DFT results

A-type La₂O₃, substitutional Co impurity at the La site (Co_La), +1 charge state, S = 5/2, near-C3v symmetry | PBEsol on HSE06 geometries | spin population summed over all Co atoms 3.00 electrons | spin population summed over all La atoms 0.07 electrons | spin population summed over all O atoms 1.92 electrons